{"compound": "Ge(111) with one F on each top Ge atom", "system": "etch step (*Ge)3GeF + H2O(g) → (*Ge)3Ge(OH) + HF(g) (H2O replacing F), A = 1.25 nm² per surface cell", "method": "ωB97M-V//r2SCAN+rVV10", "remark": "r2SCAN+rVV10 missed its lab check on barriers", "intrinsic barrier from the adsorbed state [eV]": 0.72, "energy of the transition state relative to the isolated reactants [eV]": 0.14, "barrier for the reverse step, starting from the adsorbed products [eV]": 0.46, "effective barrier including desorption, defined as the largest rise from any state to a later state [eV]": 0.72}
{"compound": "α-cristobalite SiO2(101) with 4.9 single silanols per nm²", "system": "reaction Y-O-H* + InMe3 → Y-O-InMe2* + CH4 (next cycle's ligand exchange; following O-H* + YCp3 → O-Y(C5H5)2* + CpH and then O-Y(C5H5)2* + H2O → O-Y(C5H5)(OH)* + CpH and then O-Y(C5H5)(OH)* + H2O → O-Y(OH)2* + CpH; the grafted Y is bonded to three O and one OH of the surface), 1.63 nm² cell", "method": "HSE06-D3(BJ)//r2SCAN+rVV10 with a ωB97M-V cluster correction", "remark": "r2SCAN+rVV10 missed its lab check on barriers; a surface group had already gained or lost an atom, unlike in the equation; the reference surface relaxed to a lower form; the starting fragment isn't quite the equation's", "barrier height ΔE‡ referenced to the adsorbed reactant state [eV]": 1.46, "ΔE‡ relative to separated reactants [eV]": 0.15, "ΔE‡_rev (adsorbed products → TS) [eV]": 1.27}
{"compound": "As2Se3 (amorphous)", "system": "reaction As-Se + NH3 → As-NH2 + H-Se of one molecule with one As-Se bond, 3 typical bonds, averaged", "method": "r2SCAN+rVV10", "remark": "barely checked against measurements; a learned potential made the glass; probably about 0.2 eV too low, to judge by coupled cluster on molecules; at some sites the attacked bond doesn't fully break; a higher saddle may lie on the way; at some sites a higher saddle may lie on the way; at some sites it includes the molecule's move from another atom, where it may react more easily", "activation energy relative to the molecule's lowest-energy state next to the bond [eV]": 1.42}
{"compound": "Si0.5Ge0.5(100), with OH on each dimer's Si and H on its Ge, on alternate sides of the row", "system": "reaction O-H* + ZnEt2 → O-ZnEt* + C2H6 (first ligand exchange), 1.22 nm² cell", "method": "RPBE//r2SCAN+rVV10", "remark": "r2SCAN+rVV10 missed its lab check on barriers; one random arrangement of the alloy", "forward reaction barrier from the adsorbed state [eV]": 0.75, "apparent activation energy (TS relative to the separated reactants) [eV]": 1.08, "ΔE‡_rev (adsorbed products) [eV]": 1.91, "energetic span of the reaction path, desorption included (largest rise from any state to a later one) [eV]": 1.08}
{"compound": "fluorinated ZnO(0001) (wurtzite) with a bridging-F coverage of 5.6 nm⁻²", "system": "etch step *ZnF + HCl(g) → *ZnF-Cl + H (on 1 F), where Cl is shared with Zn (HCl splitting its H-Cl bond), initial-state d(Zn–O) = 1.93, 1.93, 1.94 Å, d(Zn–F) = 2.07 Å, 1.08 nm² surface cell", "method": "r2SCAN+rVV10", "remark": "not checked against measurements; no saddle was found; the polar slab has an unscreened field", "activation energy barrier with the start of the path taken as zero [eV]": 0.00}
{"compound": "β-Si3N4(10-10) surface with 4.5 NH2 groups and 4.5 NH groups per nm²", "system": "etch step (*N)3SiF + HF(g) + NH3(g) → (*N)2SiF2 + *NH + NH3(g) (HF breaking the Si-N back bond, with NH3 as the proton's relay), 1.32 nm² slab model", "method": "HSE06-D3(BJ)//r2SCAN+rVV10 with a CCSD(T) cluster correction", "remark": "r2SCAN+rVV10 missed its lab check on barriers", "ΔE‡ relative to the adsorbed reactants [eV]": 1.30, "E(TS) − E(separated reactants) [eV]": 0.08, "ΔE‡_rev (adsorbed products → TS) [eV]": 0.76}
{"compound": "single-layer h-BN", "system": "reaction NH3 → NH2* + H* (dissociative adsorption), lateral cell size 1.35 nm²", "method": "RPBE//r2SCAN+rVV10", "remark": "r2SCAN+rVV10 missed its lab check on barriers", "barrier height ΔE‡ referenced to the adsorbed reactant state [eV]": 1.93, "ΔE‡ relative to separated reactants [eV]": 2.00, "E_a (reverse) [eV]": 0.12, "effective activation barrier E_eff (maximum height of any state above any preceding state) [eV]": 2.00}
{"compound": "hydroxylated C-type (bixbyite) In2O3(111) with 3.4 bridging OH per square nanometre", "system": "etch step *In + *OH + HF(g) + NH3(g) → *In-F + H2O(g) + NH3(g) (HF turning OH into H2O, with NH3 as the proton's relay), 1.78 nm² slab model", "method": "RPBE//r2SCAN+rVV10", "remark": "not checked against measurements; a higher saddle may lie on the way; the barrier may be largely the molecule's release from another site; the saddle covers only a later part of the step", "ΔE‡ relative to the adsorbed reactants [eV]": 0.21, "E(TS) − E(separated reactants) [eV]": -0.87}
{"compound": "Si(100)-(2×1), with one H on each dimer atom", "system": "reaction Si-H* + InCl3 → Si-InCl2* + HCl (ligand exchange on a hydrogen-ended surface), 1.18 nm² cell", "method": "HSE06-D3(BJ)//r2SCAN+rVV10 with a ωB97M-V cluster correction", "remark": "not checked against measurements; a higher saddle may lie on the way; other bonds change too", "barrier height ΔE‡ referenced to the adsorbed reactant state [eV]": 1.35, "ΔE‡ relative to separated reactants [eV]": 0.54, "ΔE‡_rev (adsorbed products → TS) [eV]": 1.00, "overall barrier for reaction and desorption, taken as the largest uphill energy difference from any earlier to any later state [eV]": 1.35}
{"compound": "hydroxylated m-HfO2(-111) (2.3 terminal OH nm⁻², 2.3 bridging OH nm⁻²)", "system": "reaction OH* + N2H4 → NHNH2* + H2O (surface group's replacement), lateral cell size 1.31 nm²", "method": "HSE06-D3(BJ)//r2SCAN+rVV10", "remark": "not checked against measurements; the barrier may be largely the molecule's release from another site", "barrier height ΔE‡ referenced to the adsorbed reactant state [eV]": 0.94, "ΔE‡ relative to separated reactants [eV]": -0.78, "ΔE‡_rev (adsorbed products → TS) [eV]": 0.12, "overall barrier for reaction and desorption, taken as the largest uphill energy difference from any earlier to any later state [eV]": 1.53}
{"compound": "HfF4(100)", "system": "ligand transfer F* + Al(CH3)3 → CH3* + AlF(CH3)2, which hands CH3 to a top Hf atom (originally bonded to 6 F; already with 2 CH3 in place of as many F), 1.52 nm² cell", "method": "HSE06-D3(BJ)//r2SCAN+rVV10", "remark": "r2SCAN+rVV10 missed its lab check on barriers; a higher saddle may lie on the way; a lower path may exist; the barrier may be largely the molecule's release from another site; the saddle covers only part of the step; the saddle may be that of another motion", "intrinsic barrier from the adsorbed state [eV]": 1.81, "energy of the transition state relative to the isolated reactants [eV]": 0.51}
{"compound": "4H-SiC(11-20) slab with the remaining surface sites capped by H atoms", "system": "reaction SiH2Cl* + H* → SiH2* + HCl(g) (elimination from an adsorbed fragment; the group's Cl leaves with the other site's H) at two bonded surface atoms (Si-SiH2Cl and C-H), lateral cell size 1.07 nm²", "method": "RPBE//r2SCAN+rVV10", "remark": "not checked against measurements; the reference surface relaxed to a lower form", "E_a [eV]": 3.61, "ΔE‡_rev (adsorbed products → TS) [eV]": 0.98}